DFT results

Compound  System  Theory  Remark  Reaction energy of ligand uptake [eV]
non-crystalline HfF4  reaction Hf* + F* + SiH4(g) → HfH* + SiH3F(g) at a top Hf atom (originally bonded to 6 F), 1.39 nm² supercell  ωB97M-V//r2SCAN+rVV10  not checked against measurements; one site of one small amorphous model  1.08